Calculated properties

Crystal & Symmetry & Theory & Calculated direct gap E_g,dir [eV] \\
\hline
Na₂GaH₅ (sodium gallium hydride) & P4/mmm & AM05 & 0.619 \\